First-principles data

LDA (VWN) predicts that KNaMnH6 (F-43m) (remark: doubtful) has a hole mass (harmonic mean over directions) of 1.787 m_e.